Simulation summary

Q: What does GGA-PBEsol give for a (100) film of KAuBr3 (about 11 Å thick (on the ordered crystal's own axes), with I for the outermost Br)?
A: The electron affinity (EA) is 4.92 eV.

Q: What does GGA-PBEsol give for Ga4NAs2Sb in Fmm2 (remark: doubtful: the gap is so narrow that the bands may be inverted)?
A: The average electron effective mass is 0.03 m_0.